With DFT-LDA, we obtain for Ba₂CdB₂O₆ (space group C2/m) (+3% uniaxial strain along [010]) an atomic volume of 13.0 Å3/atom.